Calculated properties

gaseous MoCp2H2⁻, doublet, anion of: bis(cyclopentadienyl)dihydridomolybdenum | ωB97X-D3(BJ) (remark: the ion is at best metastable) | H-Mo-H angle 73 degrees